First-principles data

[optPBE-vdW] MgCdZn₂Te₂S₂ in Cm, No. 8: mixing energy relative to MgCdZn₂S₄ and MgCdZn₂Te₄ in the Cm structure = 55.40 meV per atom